Within PBEsol + transition-state theory with r2SCAN vibrations, PtAl2 (No. 225) (0.2 at.% excess Al) (remark: the same calculation in r2SCAN missed its lab check on diffusion in compounds; a lower path may exist) is found to have a Arrhenius activation energy at 300 °C of the net-transport (not tracer) diffusivity of Pt of 3.59 eV, a log10 of the net-transport (not tracer) diffusivity of Pt in cm²/s at 100 °C of -46.9, a log10 of the net-transport (not tracer) diffusivity of Pt in cm²/s at 300 °C of -30.0 and a log10 of the net-transport (not tracer) diffusivity of Pt in cm²/s at 400 °C of -25.3.
Within rev-vdW-DF2, CHCHCO* on Ru(0001) (remark: this method missed its lab check) is found to have a formation energy (against CH4(g), H2O(g) and H2(g)) of 2.67 eV.